Computed values

Ba6 F26 Ni7 (Immm) was studied in DFT-HSE06, where its ion-clamped dielectric constant equals 2.45, its index of refraction (n) equals 1.57, its n_max − n_min equals 0.013, its sub-bandgap reflectance equals 0.049 and its electronic part of the polarisability (α_el) equals 41.9 Å³ per formula unit.
Within DFT-r2SCAN, Th3P4-type Nd3S4 is found to have an ω_max of 287 1/cm.
Ir4 O19 Sr7 (P-1) was studied in r2SCAN and HSE06, where its ion-clamped dielectric constant equals 5.77, its lattice contribution to the static dielectric constant equals 14.9, its index of refraction (n) equals 2.40, its n_max − n_min equals 0.134, its sub-bandgap reflectance equals 0.170 and its electronic part of the polarisability (α_el) equals 57.5 Å³ per formula unit.
Within r2SCAN + spin-orbit coupling, holes in Al1 In1 O4 Zn1 (Cmcm) is found to have a Seebeck coefficient (1e+18 cm⁻³ doping, 900 K) of 780 μV/K, a Seebeck coefficient (1e+19 cm⁻³ doping, 900 K) of 582 μV/K, a Seebeck coefficient (1e+20 cm⁻³ doping, 900 K) of 385 μV/K and a Seebeck coefficient (1e+21 cm⁻³ doping, 900 K) of 198 μV/K.
Within DFT-r2SCAN, Cu1 Mg5 O6 (C2/m) is found to have a 1D u_rms(Cu) at 298 K of 0.064 Å, a 1D u_rms(Mg) at 298 K of 0.065 Å and a 1D u_rms(O) at 298 K of 0.066 Å.
Electrons in BaTi2O5 (BT2) (C2) was studied in r2SCAN + spin-orbit coupling, where its maximum PF/τ at room temperature equals 5.1 ×10¹⁰ W/(m K² s), its maximum PF/τ at 600 K equals 12 ×10¹⁰ W/(m K² s) and its maximum PF/τ at 900 K equals 19 ×10¹⁰ W/(m K² s).
Within DFT-r2SCAN, anti-bixbyite trimagnesium dinitride (absolute temperature 600 K) is found to have a Λ_median of heat-carrying phonons of 26 nm, a median speed of heat-carrying phonons of 5.1 km/s and a median relaxation time of heat-carrying phonons of 4.9 ps.
Cd1 F1 Na2 O4 P1 (Pnma) was studied in DFT-r2SCAN (remark: without LO-TO splitting), where its highest-frequency Γ mode without LO–TO splitting equals 1124 1/cm.